Simulation summary

[DFT (LDA)] PdRb2H2 (space group I4/mmm, No. 139), (001) surface, 19.0 Å film: ionization potential (IP) = 2.23 eV